DFT results

| Formula | Space group | Functional | Calculated distance of the optical gap E_opt from 4.4 eV [eV] |
|---|---|---|---|
| YH2Cl | P2_1/m, No. 11 | derived from G0W0 with the Bethe-Salpeter equation (from r2SCAN) | 0.13 |
| B4 MgSe | - | derived from G0W0 with the Wannier-Mott model (from r2SCAN) | 0.11 |